Simulation summary

Within HSE06 hybrid DFT, Bi_Si in β-silicon nitride (space group P63/m, hexagonal) (charge 0, spin 1/2, about Cs symmetry, nucleus: Si with 4 N at 1.69 to 1.76 Å, 1.69 Å from the atom with the most spin, mean of 2 alike) (remark: this charge is never the stable one) is found to have an atomic spin population (Voronoi partitioning) of 0.003 electrons, a s-projected spin magnetization within the atom's PAW sphere of -0.001 electrons and a N_d↑ − N_d↓ in the atom's PAW sphere of 0.002 electrons.

A nearest-neighbor Si_Hf–C_O pair in polar orthorhombic hafnium oxide (space group Pca21, orthorhombic) (charge -1, spin 1/2, on the O site with 4 Hf at a mean 2.18 Å, about C1 symmetry, nucleus: Hf with 6 O at 2.04 to 2.25 Å and 1 C at 2.32 Å, 2.32 Å from the atom with the most spin) was studied in r2SCAN on HSE06 geometries (remark: this charge is never the stable one; the electron may be partly the host's own), where its atomic spin population (Voronoi partitioning) equals 0.044 electrons.

Within PBEsol on HSE06 geometries, Au on Si's site next to interstitial Fe in diamond cubic Si (space group Fd-3m) (charge -1, spin 2, about Cs symmetry, nucleus: Fe with 9 Si at 2.41 to 2.88 Å and 1 Au at 2.53 Å, part of the defect and with the most spin) (remark: the ground state is unsure; another electronic state than HSE06's; not a gapped ground state in this method) is found to have an atomic spin population (Voronoi partitioning) of 2.195 electrons.

Within HSE06 hybrid DFT, As on N's site next to Fe on Ga's site in wurtzite GaN (space group P63mc) (charge +1, spin 2, about C3v symmetry, nucleus: Ga with 4 N at 1.92 to 1.98 Å, 2.85 Å from the atom with the most spin, mean of 3 alike) (remark: may be spin-contaminated) is found to have an atomic spin population (Voronoi partitioning) of 0.002 electrons, a s-projected spin magnetization within the atom's PAW sphere of 0.001 electrons, an atomic p spin population ρ_p (PAW sphere) of -0.001 electrons and a N_d↑ − N_d↓ in the atom's PAW sphere of 0.003 electrons.

Within PBEsol on HSE06 geometries, a nearest-neighbor O_i–Be_Si pair in 4H-silicon carbide (4H polytype, charge -1, spin 1/2, on the quasi-cubic site of Si, about Cs symmetry, nucleus: Si with 4 C at 1.81 to 1.88 Å, 1.81 Å from the atom with the most spin, mean of 2 alike) is found to have an atomic spin population (Voronoi partitioning) of 0.013 electrons.

A nearest-neighbor Ga_Hf–Al_Hf pair in ordered Hf0.5Zr0.5O2 (space group Pc, monoclinic) (polar orthorhombic phase, Hf and Zr in alternate (001) planes, charge -1, spin 1/2, about C1 symmetry, nucleus: Hf with 7 O at 2.05 to 2.30 Å, 3.59 Å from the atom with the most spin) was studied in HSE06 hybrid DFT (remark: this charge is never the stable one), where its atomic spin population (Voronoi partitioning) equals 0.000 electrons and its N_d↑ − N_d↓ in the atom's PAW sphere equals 0.001 electrons.

Within DD-PBE0 on HSE06 geometries, a nearest-neighbor S_O–Cu_Zn pair in B4 zinc oxide (charge +1, spin 1, about Cs symmetry, nucleus: Cu with 3 O at 1.88 to 1.90 Å and 1 S at 2.24 Å, part of the defect and with the most spin) is found to have an atomic spin population (Voronoi partitioning) of 0.884 electrons.

A nearest-neighbor Vac_Si–P_Si pair in hafnon (hafnium silicate) (charge 0, spin 1/2, about C1 symmetry, nucleus: P with 4 O at 1.54 to 1.55 Å, part of the defect, 4.4 Å from the atom with the most spin) was studied in r2SCAN on HSE06 geometries, where its atomic spin population (Voronoi partitioning) equals 0.000 electrons.

Sb_Y in C-type yttrium oxide (charge +1, spin 1/2, on the Y site with 6 O at a mean 2.28 Å, about C3 symmetry, nucleus: Y with 6 O at 2.24 to 2.36 Å, 3.52 Å from the atom with the most spin, mean of 3 alike) was studied in PBEsol on HSE06 geometries (remark: this charge is never the stable one), where its atomic spin population (Voronoi partitioning) equals 0.007 electrons.

Ag_Al in α-alumina (space group R-3c, rhombohedral) (charge 0, spin 1, about C3 symmetry, nucleus: Ag with 6 O at 2.04 to 2.13 Å, part of the defect and with the most spin) was studied in r2SCAN on HSE06 geometries, where its atomic spin population (Voronoi partitioning) equals 0.809 electrons.

A nearest-neighbor Cl_O–Al_Zr pair in monoclinic zirconia (charge -1, spin 1/2, on the O site with 3 Zr at a mean 2.09 Å, about C1 symmetry, nucleus: Zr with 6 O at 2.11 to 2.29 Å and 1 Cl at 2.52 Å, with the most spin) was studied in HSE06 hybrid DFT, where its atomic spin population (Voronoi partitioning) equals 0.357 electrons, its s-projected spin magnetization within the atom's PAW sphere equals 0.029 electrons, its N_d↑ − N_d↓ in the atom's PAW sphere equals 0.263 electrons and its f-projected spin magnetization within the atom's PAW sphere equals 0.001 electrons.

Ta on Ga's site in zinc-blende GaP (space group F-43m) (charge 0, spin 1, about Td symmetry, nucleus: Ga with 4 P at 2.35 to 2.37 Å, 3.89 Å from the atom with the most spin, mean of 12 alike) was studied in PBEsol on HSE06 geometries, where its atomic spin population (Voronoi partitioning) equals 0.025 electrons.

Within HSE06 hybrid DFT, F on O's site in ZrSiO4 (space group I41/amd) (charge 0, spin 1/2, about Cs symmetry, nucleus: Zr with 8 O at 2.12 to 2.31 Å, 3.63 Å from the atom with the most spin) (remark: this charge is never the stable one) is found to have an atomic spin population (Voronoi partitioning) of 0.008 electrons, a s-projected spin magnetization within the atom's PAW sphere of 0.003 electrons and a N_d↑ − N_d↓ in the atom's PAW sphere of 0.006 electrons.

Y_Si in zinc-blende Si0.5Ge0.5 (an ordered alloy, charge 0, spin 1/2, about Cs symmetry, nucleus: Ge with 4 Si at 2.40 to 2.42 Å, 3.24 Å from the atom with the most spin) was studied in PBEsol on HSE06 geometries (remark: sensitive to the k-mesh), where its atomic spin population (Voronoi partitioning) equals 0.015 electrons.

A nearest-neighbor Vac_Al–B_Al pair in wurtzite aluminum nitride (space group P63mc, hexagonal) (charge -1, spin 1, about C1 symmetry, nucleus: Al with 4 N at 1.87 to 1.95 Å, 1.95 Å from the atom with the most spin) was studied in DD-PBE0 on HSE06 geometries, where its atomic spin population (Voronoi partitioning) equals 0.002 electrons.

Ti on Ga's site next to a vacancy of Ga in β-Ga2O3 (space group C2/m) (charge +1, spin 1/2, on the Ga site with 4 O at a mean 1.84 Å and the Ga site with 4 O at a mean 1.84 Å, about C2 symmetry, nucleus: Ti with 6 O at 1.86 to 2.05 Å, part of the defect, 3.67 Å from the atom with the most spin) was studied in HSE06 hybrid DFT (remark: the ground state is unsure; may be spin-contaminated), where its atomic spin population (Voronoi partitioning) equals 0.029 electrons, its s-projected spin magnetization within the atom's PAW sphere equals 0.002 electrons, its atomic p spin population ρ_p (PAW sphere) equals 0.003 electrons and its N_d↑ − N_d↓ in the atom's PAW sphere equals 0.027 electrons.

Within r2SCAN on HSE06 geometries, a nearest-neighbor N_O–N_O pair in cassiterite (tin dioxide) (charge -1, spin 1/2, about Cs symmetry, nucleus: Sn with 1 N at 2.01 Å and 5 O at 2.09 to 2.10 Å, 3.57 Å from the atom with the most spin) is found to have an atomic spin population (Voronoi partitioning) of -0.002 electrons.

A nearest-neighbor Vac_La–Hf_La pair in hexagonal lanthanum oxide (space group P-3m1, trigonal) (charge +1, spin 1/2, about C1 symmetry, nucleus: La with 7 O at 2.26 to 2.81 Å, 3.35 Å from the atom with the most spin) was studied in HSE06 hybrid DFT (remark: a lower, rearranged state exists), where its atomic spin population (Voronoi partitioning) equals 0.004 electrons, its s-projected spin magnetization within the atom's PAW sphere equals 0.001 electrons and its atomic p spin population ρ_p (PAW sphere) equals 0.004 electrons.

Within HSE06 hybrid DFT, Pd_Ti in rutile titanium dioxide (charge -2, spin 1, about D2h symmetry, nucleus: Ti with 6 O at 1.86 to 2.01 Å, 2.93 Å from the atom with the most spin, mean of 2 alike) is found to have an atomic spin population (Voronoi partitioning) of -0.003 electrons and a N_d↑ − N_d↓ in the atom's PAW sphere of -0.003 electrons.

A nearest-neighbor S_As–N_As pair in cubic gallium arsenide (charge 0, spin 1/2, about Cs symmetry, nucleus: Ga with 1 N at 2.05 Å and 3 As at 2.48 to 2.51 Å, 3.38 Å from the atom with the most spin) was studied in PBEsol on HSE06 geometries (remark: this charge is never the stable one; probably depends on the cell's size), where its atomic spin population (Voronoi partitioning) equals 0.035 electrons.